Simulation summary

According to DFT-HSE06, Cd substituting for Ni in Ni2In3 in P-3m1 (1 in 12) has a density of states within about 0.4 eV of the Fermi energy of 0.241 states/eV per atom.
At the DFT-r2SCAN level, N2NbY in No. 62 shows a density of states within about 0.4 eV of the Fermi energy of 0.260 states/eV per atom.
At the AM05 level, silver incorporated on the palladium sublattice in GaNiPd in No. 129 (1 out of 8) shows a density of states within about 0.4 eV of the Fermi energy of 0.638 states/eV per atom.
At the DFT-PBEsol level, Ag5Al4Ni3Ti4 in No. 215 shows a density of states within about 0.4 eV of the Fermi energy of 0.523 states/eV per atom, an ω_max(Γ) of the simulation cell of 317.5 cm^-1 and an enthalpy of mixing ΔH_mix from the Fm-3m end members TiAg2Al and TiNi2Al of 51.79 meV atom⁻¹.
At the BEEF-vdW level, a neutral missing copper atom in AsCu3S4 in No. 215 (32 atoms/cell) shows a density of states within about 0.4 eV of the Fermi energy of 0.461 states/eV per atom.
At the r²SCAN-L level, Al8PdTi2 in No. 123 shows a density of states within about 0.4 eV of the Fermi energy of 0.479 states/eV per atom.
At the SOGGA11 level, a neutral indium-on-hafnium antisite in HfInPt4 in No. 11 (24 atoms/cell) shows a density of states within about 0.4 eV of the Fermi energy of 0.437 states/eV per atom.
According to DFT-r2SCAN, iron incorporated on the rhodium sublattice in BaP2Rh2 in No. 139 (1 out of 10) has a density of states within about 0.4 eV of the Fermi energy of 0.604 states/eV per atom.
At the HISS level, Y6ZnTe3S2 in C2/m shows a density of states within about 0.4 eV of the Fermi energy of 0.310 states/eV per atom.
At the DFT-HSE06 level, bismuth incorporated on the silicon sublattice (next to 2 Co and 2 Ni) in Co3NiSi8 in No. 123 (1 out of 32) shows a density of states within about 0.4 eV of the Fermi energy of 0.203 states/eV per atom.
According to DFT (LDA), iridium incorporated on the ruthenium sublattice in O6Ru2Zn in No. 136 (1 out of 8) (remark: doubtful: the average over energy may be far from the value at the Fermi level itself, and can even change the other way) has a density of states within about 0.4 eV of the Fermi energy of 0.569 states/eV per atom.
According to DFT-PBEsol, a neutral Si vacancy in Nb4InSiC2 in P-6m2 (32-atom cell) has a density of states within about 0.4 eV of the Fermi energy of 0.460 states/eV per atom.